DFT results

With DFT-PBEsol, we obtain for Pb$_3$CdSe$_4$ [I4/mmm] (I4/mmm order) a volume of 27 Å3/atom.